Calculations on a lone Ru adatom on an Ti-doped Ru(0001) surface (1/4 of top-layer sites substituted) with r²SCAN+rVV10 (remark: the added element's arrangement is assumed) yield a closest Ru separation at the energetically most favourable adsorption site of 2.37 Å, a height h at the preferred adsorption site, above the top atom of the clean surface of 1.63 Å, a Bader charge at the lowest-energy site of -0.18 e and an abs(μ_spin) on the adatom (Hirshfeld, lowest site) of 0.74 μB.